First-principles data

Compound & Case & Functional & Remark & Result \\
\hline
aqueous cleavage of the B-O bond of [BF3-OH]⁻ by HF with H3O⁺ & 1 M pre-complexed etchant, +3 explicit H2O, direct reaction, no adduct formed & PBE0-D3(BJ)/SMD//B3LYP-D4 & this method missed its lab check & relative Gibbs energy of the pre-reactive complex (25 °C, separated reactants as zero) -6.7 kJ/mol \\
α-cristobalite SiO2(101) with 4.9 single silanols per nm² & reaction Ge-O-H* + TiCl4 → Ge-O-TiCl3* + HCl (next cycle's ligand exchange; following O-H* + GeCl4 → O-GeCl3* + HCl and then O-GeCl3* + H2O → O-GeCl2(OH)* + HCl and then O-GeCl2(OH)* + H2O → O-GeCl(OH)2* + HCl and then O-GeCl(OH)2* + H2O → O-Ge(OH)3* + HCl; the grafted Ge is bonded to one O of the surface), 1.63 nm² cell & HSE06-D3(BJ)//r2SCAN+rVV10 & r2SCAN+rVV10 missed its lab check on barriers & forward barrier from the adsorbed state 0.80 eV; TS energy relative to isolated reactants -0.06 eV; reverse energy barrier from the product state before desorption 0.81 eV; overall barrier height including desorption, max(Ej − Ei) over all states i and later states j 0.80 eV \\